First-principles data

At the GGA-PBE level, SnSi5Ge5C (space group Pm, no. 6) (remark: doubtful: it includes the strain energy of another functional's geometry) shows a ΔE_mix vs. Pm SnSi5Ge6 and Pm SnSi5C6 of 196.6 meV per atom.